Simulation summary

According to PBEsol, MoReO₆ (P42₁2, no. 90) (-3% (100) biaxial strain) has a lattice constant c of 7.375 Å, a density of 6.158 g/cm³, a mean distance to the nearest neighbour of 1.859 Å, a shortest distance from Re to its first shell of neighbours of 1.827 Å, a longest distance from Re to its first shell of neighbours of 1.882 Å and a strain normal to the (100) plane of 0.618 %.

At the r2SCAN level, PbInLi₂ (Fm3̄m, no. 225) shows a lattice constant a of 6.895 Å, a density of 6.805 g/cm³, a mean distance to the nearest neighbour of 2.986 Å, a shortest distance from Pb to its first shell of neighbours of 2.986 Å and a longest distance from Pb to its first shell of neighbours of 2.986 Å.